First-principles data

[PBEsol] NbSTe (space group R3m), 2D sheet, 1-layer (remark: doubtful: it includes the strain energy of another functional's geometry): formation enthalpy = -0.74 eV atom⁻¹
[PET-MAD-S 1.6 (machine-learned potential)] Cd2HgSeTe2 (space group P3m1): formation enthalpy = -0.50 eV atom⁻¹
[r2SCAN] Ga6P3Sb2As (space group C2): atomic volume = 23.3 A^3/atom
[PBEsol] Mg2SSe (space group C2/m), P substitutional on S, in-plane biaxial strain of -2.4%, (11-20) orientation (pseudocubic {110}), 1-in-9 substitution (remark: doubtful: the moment doesn't fit the electron count, so bands are partly filled on this k-mesh): net μ_spin per cell = 0.889 μ_B, maximum site-projected spin moment = 0.207 μ_B